Simulation summary

Calculations on O vacancy with 2 added H atoms near the amorphous HfO2/amorphous InGaZnO4 interface (0.8 Å into the amorphous InGaZnO4 from interface 1) with r²SCAN (remark: one site in one model; shallow levels aren't counted; the passivant doesn't stay bonded at the defect; includes a wider rearrangement of the stack) yield a charge state stable throughout the band gap of amorphous InGaZnO4 of 4 e. With r²SCAN, we obtain for an O vacancy with added 2 F near the interface of amorphous SiO2 on amorphous InGaZnO4 (model 2) (2.3 Å into the amorphous InGaZnO4 from interface 1) (remark: one site in one model; shallow levels aren't counted) a charge state stable throughout the band gap of amorphous InGaZnO4 of 0.00 e. Calculations on interstitial H near the interface of amorphous Al2O3 on amorphous InGaZnO4 (5.2 Å into the amorphous Al2O3 from interface 2, bonded to 1 O at charge +1, bonded to 3 Al at charge -1) with r²SCAN (remark: one site in one model; shallow levels aren't counted) yield a charge state stable throughout the band gap of amorphous InGaZnO4 of 1 e.